Computed values

| Crystal | Space group | Case | Functional | Remark | Result |
|---|---|---|---|---|---|
| Hf-Ag compound HfAg | P2$_{1}$/m, no. 11 | constrained to the HfPd lattice | r²SCAN+SOC | - | calculated band gap 0.00 eV |
| ordered Na$_{0.5}$Li$_{1.5}$BF$_{5}$ | C2/m, no. 12 | - | GGA-PBEsol | doubtful: the cell and its end members may not have kept one structure | energy of mixing from Li2BF5 and Na2BF5 in the I41/amd structure 3.994 meV/atom |